DFT results

Bi6NbO12 (R-3), gap: HSE06
functional: Meep, on r2SCAN
two-pitch best-focus delta of the mask: 7.1 nm
contrast of the reticle's dense line/space pattern: 99.6 %

AlZn2Sc3 (Cmmm, No. 65), gap: HSE06
functional: Meep, on PBEsol
two-pitch best-focus delta of the mask: 12.8 nm
contrast of the reticle's dense line/space pattern: 91.4 %